Calculated properties

| compound | system | theory | remark | d(C–O) [Å] | shortest C–C bond [Å] | maximum C–C bond length [Å] | height z (z = 0 at the top heavy atom of the adsorbate-free surface) [Å] |
|---|---|---|---|---|---|---|---|
| hydroxylated monoclinic HfO2(-111), with 2.3 terminal OH and 2.3 bridging OH per nm² | C atom (in C8H18HfO2; bonded to O and 3 C; one of 2 alike) of the adsorbed product of the step O-H* + O-Hf(OtBu)3* → (O)2Hf(OtBu)2* + tBuOH (earlier: Hf(OtBu)4 binds at O-H and loses OtBu as tBuOH), coverage 0.76 per nm² | r2SCAN+rVV10 | the product may have lower forms | 1.46 | 1.51 | 1.53 | 1.7 |